{"compound": "Pd7AgSb2 (palladium silver antimonide)", "space_group": "I4/mmm", "method": "r²SCAN", "plasma frequency [eV]": 4.98, "rms Fermi velocity [×10⁵ m/s]": 7.04, "resistivity times mean free path [×10⁻¹⁶ Ω m²]": 15.0, "lowest plasma frequency [eV]": 4.58, "highest plasma frequency [eV]": 5.69, "resistivity times mean free path along best axis [×10⁻¹⁶ Ω m²]": 12.1}
{"compound": "CdGaCrO4 (cadmium gallium chromium oxide)", "space_group": "Imma", "method": "r²SCAN+U", "Neel temperature [K]": 26, "mean field temperature [K]": 47, "Curie Weiss temperature [K]": 24, "magnon bandwidth [meV]": 15, "fastest magnon speed [km/s]": 1.6, "slowest magnon speed [km/s]": 0.87}
{"compound": "BiNpN (bismuth neptunium nitride)", "space_group": "P4/nmm", "method": "r²SCAN", "theoretical band gap [eV]": 0.00}
{"compound": "Sr-Ni compound Sr2Ni17", "space_group": "R-3m", "method": "r²SCAN", "resistivity times mean free path along worst axis [×10⁻¹⁶ Ω m²]": 15.5, "spin polarisation of current [%]": 44}
{"compound": "PbAgAsO4", "space_group": "P-1", "method": "r²SCAN", "hole mass (at 6° from the normal to the ac plane) [m_e]": 2.0, "hole mass (at 6° from a) [m_e]": 2.5, "hole mass (at 4° from the normal to the ab plane) [m_e]": 11}
{"compound": "Ti-Au-Ga compound Ti2AuGa3", "space_group": "Imm2", "method": "r²SCAN", "plasma frequency [eV]": 1.90, "rms Fermi velocity [×10⁵ m/s]": 2.73, "resistivity times mean free path [×10⁻¹⁶ Ω m²]": 41.0, "lowest plasma frequency [eV]": 1.61, "highest plasma frequency [eV]": 2.26, "resistivity times mean free path along best axis [×10⁻¹⁶ Ω m²]": 29.7}
{"compound": "K2RaMnV2O8", "space_group": "P-3m1", "method": "r²SCAN+U shifted to the HSE06 gap", "refractive index at long wavelengths": 1.94, "electronic permittivity": 3.75, "refractive index at 589 nm": 1.99, "birefringence at long wavelengths": 0.028, "birefringence at 589 nm": 0.025, "Abbe number": 26}
{"compound": "X1-La2SiO5", "method": "r²SCAN", "hole mass (along a) [m_e]": 2.7}